Computed values

Formula & Symmetry & System & Method & γ$_{surf}$ [J/m2] & observed \\
\hline
Ti$_2$Ru(105) & I4/mmm & - & DFT-r2SCAN & 2.42 & - \\
MgInAlO$_4$(111) & Cmcm & - & DFT-r2SCAN & 1.46 & - \\
Ti2ReIn & Fm-3m & (111) surface & DFT-r2SCAN & 1.97 & - \\
rutile germanium dioxide(201) & - & - & DFT-r2SCAN & 1.64 & - \\
Ca$_7$Ga$_3$N$_2$(021) & Cmmm & - & DFT-PBEsol & 0.75 & - \\
NbVCo & Amm2 & (211) surface & DFT-r2SCAN & 2.85 & - \\
BaSe$_2$S(111) & P2$_1$ & - & DFT-r2SCAN & 0.37 & - \\
Rh2O3(II)-type ferric oxide(211) & Pbcn & - & r²SCAN+U & 1.27 & Fe2O3 (R-3c): mean surface energy = 1.357 J/m² \\